DFT results

We ran HSE06 hybrid DFT on F on N's site next to Zn on Ga's site in wurtzite GaN (P63mc) (charge 0, spin 1/2, about C1 symmetry, nucleus: N with 4 Ga at 1.93 to 1.95 Å, 1.95 Å from the atom with the most spin) (remark: this charge is never the stable one) and found that its a_iso(¹⁴N) is 35.5 MHz, its ¹⁴N anisotropic hyperfine constant b (A∥ = a + 2b) is 3.35 MHz, its quadrupolar coupling constant C_Q for nitrogen-14 is 0.09 MHz, its local spin population from Voronoi analysis is 0.076 electrons, its s-orbital spin population in the atom's PAW sphere is 0.012 electrons and its p-orbital spin population in the atom's PAW sphere is 0.044 electrons.
We ran DD-PBE0 on HSE06 geometries on Be on B's site next to Be on B's site in h-BN (P63/mmc) (at the measured lattice, charge 0, spin 1, about C1 symmetry, nucleus: N with 2 B at 1.42 to 1.43 Å and 1 Be at 1.60 Å, 2.54 Å from the atom with the most spin) and found that its a_iso(¹⁴N) is 9.05 MHz, its ¹⁴N anisotropic hyperfine constant b (A∥ = a + 2b) is 3.85 MHz, its quadrupolar coupling constant C_Q for nitrogen-14 is -1.19 MHz and its local spin population from Voronoi analysis is 0.141 electrons.
When a pair made of a Hf substitutional on Al and a Mg substitutional on Al in AlN (charge -1, spin 1/2, about Cs symmetry, nucleus: N with 4 Al at 1.87 to 1.90 Å, 3.55 Å from the atom with the most spin) is calculated with PBEsol on HSE06 geometries, the a_iso(¹⁴N) is 27.5 MHz, the ¹⁴N anisotropic hyperfine constant b (A∥ = a + 2b) is 1.19 MHz and the local spin population from Voronoi analysis is 0.041 electrons.
We ran HSE06 hybrid DFT on an Ir interstitial in beta-Si₃N₄ (charge -2, spin 1/2, about C3h symmetry, nucleus: N with 3 Si at 1.71 to 1.78 Å, 2.98 Å from the atom with the most spin, mean of 6 alike) (remark: this charge is never the stable one) and found that its a_iso(¹⁴N) is 6.45 MHz, its ¹⁴N anisotropic hyperfine constant b (A∥ = a + 2b) is 1.74 MHz, its quadrupolar coupling constant C_Q for nitrogen-14 is -2.17 MHz, its quadrupole asymmetry parameter is 0.04, its local spin population from Voronoi analysis is 0.037 electrons and its s-orbital spin population in the atom's PAW sphere is 0.002 electrons.
When a Ni substitutional on Si in sinoite (Si₂N₂O) (charge -2, spin 1, about C1 symmetry, nucleus: N with 2 Si at 1.65 Å and 1 Ni at 1.95 Å, 1.95 Å from the atom with the most spin, mean of 2 alike) is calculated with HSE06 hybrid DFT, the a_iso(¹⁴N) is 11.3 MHz, the ¹⁴N anisotropic hyperfine constant b (A∥ = a + 2b) is 1.61 MHz, the quadrupolar coupling constant C_Q for nitrogen-14 is -1.46 MHz, the quadrupole asymmetry parameter is 0.49, the local spin population from Voronoi analysis is 0.056 electrons and the s-orbital spin population in the atom's PAW sphere is 0.008 electrons.